Simulation summary

Within ωB97X-D3(BJ), gaseous InCl2I is found to have a dipole moment of 1.42 D.
Within LAK on r²SCAN geometries, an O atom (bonded to 1 In, 2 Ga and 1 Zn; 2.70 Å from the defect) at interstitial H (charge -1; as H on metal; nearest metals Ga at 1.6 Å, Zn at 1.8 Å, Ga at 2.9 Å, In at 3.0 Å and Ga at 3.2 Å) in InGaZnO<sub>4</sub> in the amorphous phase (remark: such values missed their lab check; a learned potential made the glass; usually not the lowest form at this charge) is found to have a ¹⁷O quadrupolar coupling constant C_Q of -2.41 MHz.
An N atom (bonded to 2 C and Zr) of intact adsorbed Zr(NEtMe)4 on bare (100) face of MgO (θ = 0.71 nm⁻²) was studied in r²SCAN ΔSCF on r²SCAN+rVV10 geometries (remark: not checked against measurements), where its N 1s binding energy shift relative to N bonded to 2 C and Zr in gas-phase TEMAZ equals -0.90 eV, its initial-state part of the N 1s shift (relative to N bonded to 2 C and Zr in gaseous Zr(NEtMe)4) equals -0.14 eV and its final-state (screening) part of the N 1s shift (relative to N bonded to 2 C and Zr in gaseous Zr(NEtMe)4) equals -0.76 eV.
solid C8H18Ge2 (SMILES [CH3][Ge]([CH3])([CH3])[C]#[C][Ge]([CH3])([CH3])[CH3]) (P21/c molecular solid, 2 f.u. in each primitive cell, hypothetical packing borrowed from the analogous silicon compound) was studied in r²SCAN-D4//rev-vdW-DF2 (remark: the same calculation in rev-vdW-DF2 missed its lab check on differences between like compounds; melting and decomposition are ignored; a very soft mode may overstate the entropy and pressure), where its log10 vapour pressure (Pa) at -50 °C equals 0.0, its log10 vapour pressure (Pa) at 0 °C equals 3.0, its log10 vapour pressure (Pa) at 25 °C equals 4.2, its log10 vapour pressure (Pa) at 50 °C equals 5.1 and its sublimation temperature T<sub>sub</sub> at a vapour pressure of 1 mmHg equals 256 K.
Within transition-state theory on rev-vdW-DF2//r²SCAN+rVV10, the ligand transfer F* + BCl3 → Cl* + BFCl2, which hands Cl to a top Hf atom (originally bonded to 5 F and 3 O; already with 2 Cl in place of as many F; already 2.8 Å from its original site) on fluorinated (-111) surface of monoclinic HfO<sub>2</sub> with 18.3 F atoms per nm² (1.31 nm² surface cell) (remark: r2SCAN+rVV10 missed its lab check on barriers; a higher saddle may lie on the way; other bonds change too; the products lie above the transition state; the saddle covers only a later part of the step; the starting surface has a lower form; the surface is metastable, as it has a lower form) is found to have a log10 of the rate in s⁻¹ at which a free site reacts over the barrier with the gas at 1 Torr, 150 °C of 3.9, a log10 of the rate in s⁻¹ at which a free site reacts over the barrier with the gas at 1 Torr, 250 °C of 3.4, a log10 of the rate in s⁻¹ at which a free site reacts over the barrier with the gas at 1 Torr, 350 °C of 3.0, a log10 of the rate coefficient in s⁻¹ for crossing the activation barrier from the adsorbed state, 150 °C of 11.4, a log10 of the rate coefficient in s⁻¹ for crossing the activation barrier from the adsorbed state, 250 °C of 11.7 and a log10 of the rate coefficient in s⁻¹ for crossing the activation barrier from the adsorbed state, 350 °C of 11.9.
gaseous NiCpH (name: (cyclopentadienyl)hydridonickel) was studied in ωB97M-V//ωB97X-D3(BJ) (remark: not checked against measurements), where its adiabatic IP (cation undergoes rearrangement) equals 6.96 eV and its vertical detachment energy (VDE) of the anion equals 1.56 eV.
Within rev-vdW-DF2 with HSE06 band edges, argon in an interstitial position (Ar<sub>i</sub>) in GaN (Δμ<sub>i</sub> = 0 for all elements, relative to the elemental phases) (remark: a lower state may be missing; not checked against measurements) is found to have an E<sub>form</sub> (E<sub>F</sub> at midgap) of 9.56 eV and a q minimizing the formation energy E<sub>f</sub>(q) at E<sub>F</sub> = E<sub>g</sub>/2 above the VBM of 0.00 e.
Within ωB97M(2)//PBE0-D3(BJ), the gas-phase reaction V(tBu)Cl3 → VCl3 + tBu is found to have a reaction enthalpy for bond cleavage at 298 K of 185.7 kJ/mol.